Task: estimate the transition-state theory on r²SCAN+rVV10 result for the etch step *HfF4 + *O + HF(g) + HF(g) → *HfF4-F + *O-H + HF(g) (HF splitting its H-F bond over HfF4 and O, with a second HF as the proton's relay) on m-HfO2(-111) fluorinated to 18.3 F per nm² (at a site where one Hf atom starts bonded to O at 1.96, O at 1.98, O at 2.22, F at 2.01, F at 2.05, F at 2.14, F at 2.34 Å, 1.31 nm² cell) (remark: not checked against measurements; the products lie above the transition state; the surface is metastable, as it has a lower form).
Answer: log10 of the rate constant (s⁻¹) from the adsorbed state at 25 °C -7.9, log10 of the rate constant (s⁻¹) from the adsorbed state at 250 °C 0.7 and log10 of the rate constant (s⁻¹) from the adsorbed state at 600 °C 5.3